Calculated properties

1. MoSeTe (space group P6̄m2), P-6m2 order with 7% unlike pairs: optB88-vdW (remark: doubtful: it includes the strain energy of another functional's geometry) configurational energy relative to the ordered P6̄m2 structure containing 0% unlike pairs -0.444 meV/atom
2. WSeTe (space group P-6m2), P-6m2 order with 7% unlike pairs: MACE-MPA-0 (machine-learned potential) (remark: doubtful: it includes the strain energy of another functional's geometry) configurational energy relative to the ordered P6̄m2 structure containing 0% unlike pairs -6.960 meV/atom
3. WSSe (space group P3̄m1): PBE+D3(BJ) configurational energy relative to the ordered P6̄m2 structure containing 0% unlike pairs -2.065 meV/atom